Calculated properties

rVV10 gives rhombohedral TiSHI in R3m, #160 a me* of 1.33 m_0.
vdW-DF-cx predicts that Cd2MnS3 in P63mc (remark: not the ground state) has a me* of 0.13 m_0.
DFT (LDA) predicts that trigonal KLaBaF6 in P3, #143 has a me* of 1.69 m_0.
DFT (r2SCAN) gives triclinic Rb2InBiBrCl5 in P1, #1 a me* of 0.53 m_0.